{"formula": "TiTa₅(100) slab", "sg": "P2₁/m", "case": "film thickness 10.7 Å", "xc": "PBEsol", "density of states within about 0.2 eV of the Fermi energy [states/eV per atom]": 1.502}
{"formula": "D019 MoCo₃(0001) slab", "case": "film thickness 8.1 Å", "xc": "PBEsol", "density of states within about 0.2 eV of the Fermi energy [states/eV per atom]": 1.077, "electron spin polarization in an energy window around EF [%]": -35.30, "highest spin magnetic moment among all atomic sites [μ_B]": 0.615}
{"formula": "Zr₃RuRh₂", "sg": "P-3m1", "case": "scandium substituting for zirconium (Sc_Zr) (next to 5 Rh and 3 Ru), on 1 of 18 sublattice sites", "xc": "r2SCAN+D3(BJ)+SOC", "density of states within about 0.4 eV of the Fermi energy [states/eV per atom]": 0.799}
{"formula": "Pd₂CuAl", "sg": "I4/mmm", "xc": "PET-MAD-S 1.6 (machine-learned potential)", "elastic constant C44 [GPa]": 90.52, "Poisson's ratio νH in the Hill approximation": 0.369, "aggregate compressional wave velocity VP [km/s]": 4.656, "transverse wave speed cT in a polycrystalline solid [km/s]": 2.118, "Debye temperature from elastic constants [K]": 298.0}
{"formula": "Au₂Ag₈InSn", "sg": "P-1", "xc": "BLYP", "remark": "doubtful: it includes the strain energy of another functional's geometry", "mixing enthalpy with respect to C2/m AuAg₄In and C2/m AuAg₄Sn [meV per atom]": 1.665}
{"formula": "TiS3", "sg": "P21/m", "case": "I substituting for S (site 1 of 3), 8.33% I", "xc": "r2SCAN+D3(BJ)-ATM", "computed energy separation between the highest filled and lowest empty states [eV]": 0.000}
{"formula": "Sr₂TcO₄", "case": "slab model of the (001) surface, around 13 angstroms thick, outermost strontium swapped out for barium", "xc": "PBEsol", "average distance from each atom to its closest neighbor [Å]": 2.153, "height difference Δz between the highest and lowest atoms [Å]": 10.62, "dNN between a substituted site and the rest of the film [Å]": 2.712}
{"formula": "NiPtBi₂(11-20) slab", "sg": "P-3m1", "case": "film thickness 6.4 Å", "xc": "HSE06", "work function [eV]": 4.5}
{"formula": "Rh7Ni2", "sg": "P-31m", "case": "Fe substituting for Ni, 1 in 6", "xc": "r2SCAN", "density of states within about 0.4 eV of the Fermi energy [states/eV per atom]": 1.293, "electron spin polarization in an energy window around EF [%]": 1.84, "cell spin magnetic moment [μ_B]": 14.05, "highest spin magnetic moment among all atomic sites [μ_B]": 3.356}
{"formula": "Hf₂RePt", "sg": "Cmmm", "xc": "r2SCAN", "bulk modulus K [GPa]": 206}
{"formula": "TiCu₂(100) slab", "sg": "Cmcm", "case": "film thickness 11.8 Å", "xc": "HSE06", "computed E_gap [eV]": 0.0}
{"formula": "Na₂HfI₆", "case": "neutral sodium vacancy defect (Vac_Na) in a sheet, 36 atoms/cell", "xc": "PBEsol", "cell spin magnetic moment [μ_B]": 1, "highest spin magnetic moment among all atomic sites [μ_B]": 0.075}
{"formula": "Sn₃Si₄C₃", "sg": "P1", "xc": "r2SCAN+D3(BJ)-ATM", "density of states within about 0.4 eV of the Fermi energy [states/eV per atom]": 0.176}
{"formula": "Ti₁₀Ga₆C", "sg": "P-31m", "xc": "r2SCAN+SOC", "density of states within about 0.4 eV of the Fermi energy [states/eV per atom]": 0.844}
{"formula": "CaCu₂Zn₂", "sg": "I4/mmm", "case": "neutral zinc vacancy defect (Vac_Zn) (5-fold site), 30 atoms/cell", "xc": "r2SCAN", "density of states within about 0.4 eV of the Fermi energy [states/eV per atom]": 0.413}
{"formula": "Sn₃PtS₅Te₃", "sg": "Cm", "case": "aluminum substituting for tin (Al_Sn) (site 1 of 3), on 1 of 6 sublattice sites", "xc": "HISS", "density of states within about 0.4 eV of the Fermi energy [states/eV per atom]": 0.099}